* Al2AsP [R3m], +1% isotropic strain within the (0001) plane: GFN1-xTB (tight binding) volume per atom 21.8 Å³/atom
* WMoS4, sheet, +2% uniaxial strain along a shortest lattice vector: GGA-PBEsol strain energy 4.539 meV atom⁻¹, in-plane uniaxial stress (+ tensile, − compressive) 2.586 N/m
* AsGa3InP3 [Cm]: GGA-PBEsol orientationally averaged effective hole mass (harmonic average) 0.152 mₑ
* Cu2IrN6Re [R-3], under 8 GPa: DFT-LDA average DOS within approximately ±0.2 eV of the Fermi level 0.555 states/eV per atom